r2SCAN+rVV10 gives the reaction W-O + NH3 → W-NH2 + H-O of one molecule with one W-O bond in amorphous-phase WO3 (one 1.83-Å bond, selected as giving a low product energy, whose attacked W carries 6 O and whose leaving O carries 2 W set at 112° to the bond, molecule beside it prior to reaction) (remark: a learned potential made the glass; other bonds change too; its cells are open ones, with large voids) a net atomic charge on the attacked W (Bader) of 3.03 e, a Bader charge q(O) of the leaving atom of -1.04 e, a Bader charge on the N atom of the molecule of -1.23 e and an AIM charge on the hydrogen atom being transferred of 0.51 e.